First-principles data

We ran a collision-limit estimate on ωB97M-V//PBE0-D3(BJ) on the gas-phase reaction LaCp3(NCMe) → LaCp3 + MeCN (NCMe: acetonitrile) (remark: not checked against measurements) and found that its log10 of an upper bound on the high-pressure rate constant in s⁻¹ (200 °C) is 9.5, its log10 of an upper bound on the high-pressure rate constant in s⁻¹ (300 °C) is 10.8 and its log10 of an upper bound on the high-pressure rate constant in s⁻¹ (400 °C) is 11.7. We ran harmonic transition-state theory on r2SCAN+rVV10//rev-vdW-DF2 on the elementary step SiCl3* + * → SiCl2* + Cl* on Mo5Si3(110) with Si termination (remark: the same calculation in rev-vdW-DF2 missed its lab check on barriers) and found that its log10 of the forward rate constant in s⁻¹ (200 °C) is 9.4, its log10 of the forward rate constant in s⁻¹ (300 °C) is 10.0, its log10 of the forward rate constant in s⁻¹ (400 °C) is 10.5 and its log10 of the backward rate constant in s⁻¹ (300 °C, per site at unit coverages) is 2.3. We ran PBEsol on r2SCAN+rVV10 geometries on tin-alloyed rutile TiO2 containing 1 Sn in place of Ti per 8 formula units (coherent (110) epilayer on IrO2, space group P1, axes referred to the ideal rutile cell, a ≤ b) (remark: not checked against measurements) and found that its mean Born effective charge of O along a is -3.02 e, its mean Born effective charge of O along b is -3.02 e and its mean Born effective charge of O along c is -3.35 e. When the product complex of the gas-phase protolysis Co(tmeda)Cl2 + HI → Co(tmeda)ClI + HCl (quartet; tmeda: tetramethylethylenediamine) is calculated with ωB97M-V//ωB97X-D3(BJ) (remark: not checked against measurements), the enthalpy at 298 K relative to the separated reactants is -44.6 kJ/mol. We ran DFT (PBEsol) on tetragonal (P42/nmc) ZrO2 with Ga on 6.25% of the cation sites and F on 3.12% of the anion sites (stress-free, one quasi-random Zr30Ga2O62F2 cell) (remark: not checked against measurements) and found that its shortest edge of the pseudocubic cell is 5.066 Å, its middle edge of the pseudocubic cell is 5.067 Å and its longest edge of the pseudocubic cell is 5.200 Å. When an isolated slab with 6 metal-atom layers built from bulk P21/c ZrO2 in the (100) orientation (surface peroxide formed by adding 2 O to each face of the 28 Å² cell) is calculated with r2SCAN+rVV10 (remark: not checked against measurements), the mean bond length in cation layer 1 (counted from the surface, mean of both faces) is 2.125 Å, the mean bond length in cation layer 2 (counted from the surface, mean of both faces) is 2.144 Å and the mean bond length in cation layer 3 (counted from the surface, mean of both faces) is 2.143 Å. When an N dangling bond (backed by three Ga) near the interface of SiO2 on the polar faces of GaN (0.8 Å into the GaN from interface 2, the N face, (000-1), of GaN against SiO2, total charge 0, reaction: N• + H2 → N-H + H) is calculated with DFT (r2SCAN) (remark: one path at one site in one model; the reactants have a lower arrangement; not checked against measurements), the forward barrier is 0.03 eV and the reaction energy (final less initial state) is -0.62 eV. When Co incorporated on the In sublattice (Co_In) in zinc-blende indium(III) phosphide [F-43m] (q = -1, S = 3/2, without phonon–carrier scattering, n_def = 1×10²⁰ cm⁻³) is calculated with PBEsol (partly with r2SCAN force constants) + T-matrix and Boltzmann transport (remark: the same calculation in r2SCAN missed its lab check on dopants that give free carriers; the defect's scattering is probably a little low; leaves out scattering by the defect's spin or reorientation), the lattice thermal conductivity at 300 K (free paths limited by boundaries to 20 nm) is 3.59 W/(m K), the lattice thermal conductivity at 300 K (free paths limited by boundaries to 100 nm) is 7.97 W/(m K) and the lattice thermal conductivity at 300 K (free paths limited by boundaries to 1000 nm) is 17.1 W/(m K). When a surface Al atom (bonded to 3 O, and to N of the adsorbate; 0.5 Å above the adsorbate-free surface's top heavy atom) beside the adsorbed product of the step SiMe2(NMe2)2 → SiMe2(NMe2)* + NMe2* on bare, unpassivated (0001) surface of the α polymorph of Al2O3 (coverage 0.73 × 10¹⁴ cm⁻²) is calculated with HSE06 ΔSCF on r2SCAN+rVV10 geometries (remark: its lab check passed, but had no case like this; the product may have lower forms), the core-level Al 2p3/2 binding-energy shift (relative to the substrate's own line) is -1.51 eV. When the gas-phase reaction HfF2(OH)2 → HfF2(OH) + OH is calculated with PBE0-D3(BJ) (remark: not checked against measurements), the bond dissociation enthalpy at 298 K is 532.8 kJ/mol and the reaction entropy at 298 K and 1 bar is 144 J/(mol K). We ran DFT (r2SCAN) on an O atom (neighbours Ga at 1.84 Å (which has 4 O), Ga at 1.86 Å (5 O), Zn at 1.92 Å (5 O)) in amorphous phase of In-Ga-Zn-O with 2:3:1 cation stoichiometry (quenched, defect-free, sample ID 2) (remark: not checked against measurements; a learned potential made the glass) and found that its initial-state O 1s binding-energy shift (relative to its element's mean in the defect-free film) is -0.36 eV. When the N–vacancy complex (N_O–V_In) in monoclinic IGZO [P2/m] (Ga and Zn ordered in rows, charge 0, spin 1, on the In site with 6 O at a mean 2.19 Å and the O site with 1 Ga and 3 In at a mean 2.15 Å, about C1 symmetry, nucleus: Ga with 5 O at 1.86 to 2.09 Å, 4.49 Å from the atom with the most spin) is calculated with DD-PBE0 on HSE06 geometries, the quadrupole coupling eQVzz/h of ⁶⁹Ga is -17.5 MHz and the net spin on the atom (in its Voronoi cell) is 0.000 electrons. We ran r2SCAN-D4//ωB97X-D3(BJ) on the gas-phase dissociative ionization e⁻ + Se(SiMe3)Cl → Se(SiMe3)⁺ + Cl + 2 e⁻ (remark: not checked against measurements) and found that its thermochemical threshold energy at 0 K is 11.02 eV. When the reaction TiCl3(NCO)(g) → TiCl3(g) + NCO(g) is calculated with B2GP-PLYP-D3(BJ)//ωB97X-D3(BJ) (remark: not checked against measurements), the bond dissociation energy at 0 K is 4.31 eV. We ran rev-vdW-DF2//r2SCAN+rVV10 on the reaction GaMe3 → GaMe2* + Me* (dissociative adsorption) on clean (111) surface of Rh (0.99 nm² supercell) (remark: not checked against measurements; its electronic state is in doubt; other bonds change too; r2SCAN+rVV10's magnetism here may be an artefact) and found that its reaction energy (from the separated reactants to the product) is -2.40 eV. We ran RPBE on interfacial Cu in the Ru(0001)/β-Si3N4(0001) coincidence-lattice supercell (interfacial solute density of one atom per 1.58 nm², 25:3 surface cells in coincidence at 30°, Si3N4 side strained by 2.6% and 2.6%) (remark: the same calculation in r2SCAN missed its lab check; an idealized interface, with no sites tried inside the Si3N4) and found that its Rice-Wang change in the work of separation per solute atom (negative if embrittling) (solute on the Ru fracture surface) is 0.00 eV. We ran PBEsol at r2SCAN's lattice on N incorporated on the O sublattice (N_O) in bixbyite indium sesquioxide [Ia-3] (charge -1, C1 symmetry, local vibrational mode: the only one, mainly a stretch of In-N) (remark: its lab check passed, but had no case like this) and found that its harmonic wavenumber is 678 cm-1. When monoclinic (P21/c) HfO2 with Ce on 12.5% of the cation sites, with the dopants filling adjacent cation planes in turn, normal to the polar phase's a axis (stress-free, Hf28Ce4O64 cell) is calculated with DFT (PBEsol), the mean static permittivity (at fixed strain) is 20.1, the lowest principal static permittivity (at fixed strain) is 16.7, the middle principal static permittivity (at fixed strain) is 20.6 and the highest principal static permittivity (at fixed strain) is 22.9. We ran r2SCAN+rVV10 on antipolar orthorhombic ZrO2 (Pbca) with 3.12 cat.% La, 3.12 cat.% Ga and charge-compensating oxygen vacancies (1.56% of O sites) (zero pressure, one Zr30LaGaO63 SQS) and found that its volume per cation site is 33.73 Å³. When the reaction Co* + 2 Hacac(g) → Co vacancy holding 2 H + Co(acac)2(g) at a top Co atom (originally bonded to 5 O) on clean CoO(100) slab (1.42 nm² supercell) is calculated with RPBE//r2SCAN+rVV10 (remark: r2SCAN+rVV10 missed its lab check on which materials etch; a structure isn't fully relaxed; another spin state is close in energy), the overall reaction energy per atom removed is -0.74 eV. When the reaction [S]* + Mo(PhEt)2 → [S]Mo(PhEt)* + PhEt (Mo(PhEt)2 = bis(ethylbenzene)molybdenum) at a full inhibitor layer of butanethiol (bound by BuSH → C4H9* + S* + ½ H2; 2.7 per nm²) on bare W(110) (1.48 nm² cell, gas at 10 Pa) is calculated with transition-state theory on r2SCAN+rVV10 (remark: not checked against measurements; from a constrained structure, not a true saddle; with estimated vibrations), the log10 of the prefactor of the reaction from the adsorbed state in s⁻¹ (250 °C) is 11.6 and the log10 of the rate constant of the reaction from the adsorbed state in s⁻¹ (250 °C) is -9.6. When NH3 adsorbed on the fluorinated m-HfO2(-111) surface with a surface F density of 18.3 nm⁻² (0.76 intact molecules per nm²) is calculated with RPA+rSE@PBEsol//r2SCAN+rVV10 (remark: not checked against measurements; the surface is metastable, as it has a lower form; a bond of the surface opens), the adsorption energy (negative if bound) is -1.38 eV. When the reaction AsH2(NCO)(g) + e⁻ → AsH(NCO)⁺(g) + H⁻(g) + e⁻ is calculated with PBE0-D3(BJ)//ωB97X-D3(BJ) (remark: not checked against measurements), the thermochemical threshold energy at 0 K is 10.85 eV. When the etch step (*Si)3SiH + H2O2(g) → (*Si)2SiH(OH) + *Si(OH) (H2O2 breaking the Si-Si back bond) on Si(111) with one H bonded to every outermost Si atom (1.15 nm² supercell) is calculated with ωB97M-V//r2SCAN+rVV10 (remark: not checked against measurements), the adsorption energy before reaction (negative if bound) is -0.20 eV and the reaction energy (from the separated reactants to the product) is -3.61 eV.